Formula & Symmetry & System & measured & Method & Remark & Surface energy [J/m2] \\
\hline
(100) monoclinic CaMgH$_4$ surface & P2$_1$/m & film thickness 5.8 Å & - & PBE+D4 & doubtful: it includes the strain energy of another functional's geometry & 0.76 \\
(11-20) rhombohedral ordered Ga$_{0.2}$Al$_{0.8}$Sb surface & R3m & film thickness 4.3 Å & - & BLYP+D3 & doubtful: it includes the strain energy of another functional's geometry & 0.60 \\
(110) bcc Fe surface & - & film thickness 9.8 Å & Fe (α (bcc), Im-3m): mean surface energy 2.2 J/m² & PBE & doubtful: it includes the strain energy of another functional's geometry & 2.54 \\
Ga2AlPAs2 & Imm2 & (010) surface, 17.8 Å film & - & PET-OMAD-S (machine-learned potential) & - & 0.64 \\
ZnSnSb2 & I-42d & (110) surface, 4.4 Å film & - & r2SCAN & - & 0.46 \\
(100) tetragonal PtPb$_4$ surface & P4/nbm & film thickness 10.0 Å & - & PBEsol & - & 0.66 \\
(11-20) trigonal GaAlNAs surface & P3m1 & film thickness 5.4 Å & - & PBE & - & 0.36 \\
(110) chalcopyrite ZnGeAs$_2$ surface & - & film thickness 10.2 Å & - & optB86b-vdW & doubtful: it includes the strain energy of another functional's geometry & 0.77 \\